Calculations on the etch step (*O)2Si(OH)2 + H2O(g) + H2O(g) → (*O)Si(OH)3 + *OH + H2O(g) (H2O breaking the Si-O back bond, with a second H2O as the proton's relay; once the site has reacted with 1 H2O) on α-cristobalite SiO$_2$(101) with 4.9 ≡Si-OH per nm² (one OH per surface Si bearing it) (surface unit cell of 1.63 nm²) with ωB97M-V//r2SCAN+rVV10 with a CCSD(T) cluster correction (remark: not checked against measurements) yield a pre-reaction coadsorption energy of both molecules, negative when bound of -1.26 eV, an E$_{rxn}$, isolated reactants to isolated products of -0.09 eV, an energy change from the separated reactants to the products as adsorbed, desorption not included of -0.68 eV and an E$_{des}$ of the gaseous product of 0.59 eV. With ωB97M-V//r2SCAN+rVV10 with a CCSD(T) cluster correction, we obtain for the etch step (*Si)3SiH + H2O(g) + H2O(g) → (*Si)3Si(OH) + H2(g) + H2O(g) (H2O replacing H, with a second H2O as the proton's relay) on Si(111) capped by a monolayer of H, one on each topmost Si (surface unit cell of 1.15 nm²) (remark: not checked against measurements) a pre-reaction coadsorption energy of both molecules, negative when bound of -0.46 eV, an E$_{rxn}$, isolated reactants to isolated products of -0.53 eV, an energy change from the separated reactants to the products as adsorbed, desorption not included of -0.85 eV and a combined desorption energy of the two gas-phase products of 0.32 eV.